First-principles data

Task: estimate the r2SCAN+rVV10 result for a single Rh adatom on F-terminated Si(111) (one F per surface Si atom) (remark: the saddle lies beneath the surface; may depend on the cell and k-mesh; an idealized termination).
Answer: adatom height at the transition state of the easiest hop, relative to the clean surface's outermost atom -3.57 Å and adatom spin moment magnitude (Hirshfeld) at the lowest-barrier hopping saddle point 0.00 μ_B